Calculated properties

scalar-relativistic CCSD(T) run on free pair of neutral titanium and vanadium atoms, lowest state found, impact parameter b = 0, vs. Ecm (remark: not checked against measurements) finished: distance of closest approach r0 at E = 10 eV = 1.303 Å, distance of closest approach r0 at E = 30 eV = 1.125 Å, distance of closest approach r0 at E = 100 eV = 0.897 Å, distance of closest approach r0 at E = 300 eV = 0.692 Å, distance of closest approach r0 at E = 1000 eV = 0.495 Å, distance of closest approach r0 at E = 3000 eV = 0.3314 Å
scalar-relativistic CCSD(T) run on free pair of neutral bromine and thallium atoms, lowest state found, impact parameter b = 0, vs. Ecm (remark: not checked against measurements; lacks spin-orbit coupling, which matters here) finished: distance of closest approach r0 at E = 1 eV = 1.953 Å, distance of closest approach r0 at E = 3 eV = 1.877 Å, distance of closest approach r0 at E = 10 eV = 1.709 Å, distance of closest approach r0 at E = 30 eV = 1.484 Å, distance of closest approach r0 at E = 100 eV = 1.203 Å
scalar-relativistic Hartree-Fock run on free pair of neutral magnesium and bromine atoms, lowest state found, impact parameter b = 0, vs. Ecm (remark: not checked against measurements; the basis may hold a barely bound electron too tightly) finished: distance of closest approach r0 at E = 300 eV = 0.699 Å
scalar-relativistic CCSD(T) run on an isolated pair of neutral Li and Nb atoms, lowest electronic state found, head-on collision, by centre-of-mass energy (remark: not checked against measurements) finished: distance of closest approach r0 at E = 1 eV = 1.774 Å, distance of closest approach r0 at E = 3 eV = 1.549 Å, distance of closest approach r0 at E = 10 eV = 1.226 Å, distance of closest approach r0 at E = 30 eV = 0.980 Å, distance of closest approach r0 at E = 100 eV = 0.712 Å, distance of closest approach r0 at E = 300 eV = 0.500 Å
scalar-relativistic r2SCAN run on free pair of neutral chlorine and mercury atoms, lowest state found, impact parameter b = 0, vs. Ecm (remark: not checked against measurements) finished: distance of closest approach r0 at E = 1000 eV = 0.615 Å, distance of closest approach r0 at E = 3000 eV = 0.4308 Å
scalar-relativistic PBE0 run on an isolated pair of neutral P and Sb atoms, lowest electronic state found, head-on collision, by centre-of-mass energy (remark: not checked against measurements) finished: distance of closest approach r0 at E = 1000 eV = 0.565 Å
scalar-relativistic Hartree-Fock run on free pair of neutral calcium and bromine atoms, lowest state found, impact parameter b = 0, vs. Ecm (remark: not checked against measurements) finished: distance of closest approach r0 at E = 1000 eV = 0.541 Å, distance of closest approach r0 at E = 3000 eV = 0.3717 Å
scalar-relativistic MP2 run on free pair of neutral nitrogen and magnesium atoms, lowest state found, impact parameter b = 0, vs. Ecm (remark: not checked against measurements; less sure, as one determinant describes the pair poorly) finished: distance of closest approach r0 at E = 10 eV = 1.229 Å
scalar-relativistic ωB97M-V run on an isolated pair of neutral B and V atoms, lowest electronic state found, head-on collision, by centre-of-mass energy (remark: not checked against measurements) finished: distance of closest approach r0 at E = 1000 eV = 0.3083 Å, distance of closest approach r0 at E = 3000 eV = 0.1852 Å
scalar-relativistic ωB97M-V run on free pair of neutral osmium and bismuth atoms, lowest state found, impact parameter b = 0, vs. Ecm (remark: not checked against measurements) finished: distance of closest approach r0 at E = 300 eV = 1.051 Å, distance of closest approach r0 at E = 1000 eV = 0.797 Å, distance of closest approach r0 at E = 3000 eV = 0.599 Å
scalar-relativistic MP2 run on free pair of neutral yttrium and gold atoms, lowest state found, impact parameter b = 0, vs. Ecm (remark: not checked against measurements) finished: distance of closest approach r0 at E = 1 eV = 1.932 Å, distance of closest approach r0 at E = 3 eV = 1.855 Å, distance of closest approach r0 at E = 10 eV = 1.685 Å, distance of closest approach r0 at E = 30 eV = 1.465 Å, distance of closest approach r0 at E = 100 eV = 1.199 Å
scalar-relativistic r2SCAN run on free pair of neutral yttrium and iodine atoms, lowest state found, impact parameter b = 0, vs. Ecm (remark: not checked against measurements) finished: distance of closest approach r0 at E = 1000 eV = 0.704 Å, distance of closest approach r0 at E = 3000 eV = 0.4981 Å